{"compound": "Ag10InSn", "space_group": "C2/m", "method": "r2SCAN+SOC", "volume per atom [Å^3/atom]": 18.1}
{"compound": "ScI3 (scandium iodide)", "space_group": "R-3", "system": "under biaxial strain of -1.5% in the (0001) plane", "method": "rVV10", "volume per atom [Å^3/atom]": 37.0}
{"compound": "Ti4AuAg", "space_group": "P4/mmm", "method": "vdW-DF3-opt1", "volume per atom [Å^3/atom]": 16.7}
{"compound": "ordered Cd0.5Hg0.5Se", "space_group": "I-42d", "method": "PET-OMAD-S (machine-learned potential)", "volume per atom [Å^3/atom]": 28.5}